{"formula": "OH-terminated monoclinic HfO₂(1̄11) (2.3 terminal and 2.3 bridging OH nm⁻²)", "case": "reaction MoCl5 → MoCl4* + Cl* at a full inhibitor layer of aniline (bound by aniline + OH* → C6H6N* + H2O; 4.6 per nm²), 1.31 nm² slab cell, gas phase at 10 Pa", "xc": "transition-state theory on HSE06-D3(BJ)//r2SCAN+rVV10", "remark": "not checked against measurements; from a constrained structure, not a true saddle; with estimated vibrations", "log10 of the rate constant of the reaction from the adsorbed state in s⁻¹ (400 °C)": -30.5}